Calculated properties

Q: What does r2SCAN+rVV10 give for the short-circuited TiN(111)/Pca2_1-HfO$_2$(001)/TiN(111) heterostructure with each electrode terminated by its Ti plane (8 cation planes thick, rock-salt TiN strained to fit the film, abrupt single-domain model, polarization counted from cubic fluorite, polarized from bottom to top, with one O moved from the film's outermost layer into the electrode at the top interface, one per 79 Å², neutral cell, planes counted from the interface that the polarization points away from) (remark: not checked against measurements; an electrode reconstructed; the defect may be spread over several sites)?
A: The layer-averaged cation Bader charge (cation layer 1) is 2.18 e, the layer-averaged cation Bader charge (cation layer 2) is 2.65 e, the layer-averaged cation Bader charge (cation layer 3) is 2.66 e, the layer-averaged cation Bader charge (cation layer 4) is 2.66 e, the layer-averaged cation Bader charge (cation layer 5) is 2.66 e and the layer-averaged cation Bader charge (cation layer 6) is 2.65 e.

Task: estimate the r2SCAN+rVV10 result for a short-circuited Ru(0001)/ZrO$_2$(111)/Ru(0001) capacitor with a polar Pca2_1 film (6 cation planes thick, hcp Ru strained to fit the film, abrupt single-domain model, polarization counted from cubic fluorite, polarized from bottom to top, with one O vacancy just under cation plane 6 from the bottom (by its place in the cubic fluorite), on a site that is threefold in the bulk, one per 46 Å², neutral cell, planes counted from the interface that the polarization points away from) (remark: not checked against measurements).
Answer: layer-averaged cation Bader charge (cation layer 1) 2.57 e, layer-averaged cation Bader charge (cation layer 2) 2.68 e, layer-averaged cation Bader charge (cation layer 3) 2.68 e, layer-averaged cation Bader charge (cation layer 4) 2.68 e, layer-averaged cation Bader charge (cation layer 5) 2.67 e and layer-averaged cation Bader charge (cation layer 6) 2.40 e

Task: estimate the r2SCAN+rVV10 result for a short-circuited Ru(0001)/HfO$_2$(111)/Ru(0001) capacitor with a polar Pca2_1 film (6 cation planes thick, hcp Ru strained to fit the film, abrupt single-domain model, polarization counted from cubic fluorite, polarized from bottom to top, with one O vacancy just above cation plane 4 from the bottom (by its place in the cubic fluorite), on a site that is fourfold in the bulk, one per 45 Å², neutral cell, planes counted from the interface that the polarization points away from) (remark: not checked against measurements).
Answer: layer-averaged cation Bader charge (cation layer 1) 2.57 e, layer-averaged cation Bader charge (cation layer 2) 2.66 e, layer-averaged cation Bader charge (cation layer 3) 2.66 e, layer-averaged cation Bader charge (cation layer 4) 2.43 e, layer-averaged cation Bader charge (cation layer 5) 2.60 e and layer-averaged cation Bader charge (cation layer 6) 2.51 e

Q: What does r2SCAN+rVV10 give for a shorted capacitor of polar (Pca21) Hf0.5Zr0.5O2 (111) between Pt(111) electrodes (8 cation planes thick, ordered alloy, fcc Pt strained to fit the film, abrupt single-domain model, polarization counted from cubic fluorite, planes counted from the interface that the polarization points away from) (remark: not checked against measurements; an electrode reconstructed)?
A: The layer-averaged cation Bader charge (cation layer 1) is 2.62 e, the layer-averaged cation Bader charge (cation layer 2) is 2.67 e, the layer-averaged cation Bader charge (cation layer 3) is 2.67 e, the layer-averaged cation Bader charge (cation layer 4) is 2.67 e, the layer-averaged cation Bader charge (cation layer 5) is 2.67 e and the layer-averaged cation Bader charge (cation layer 6) is 2.67 e.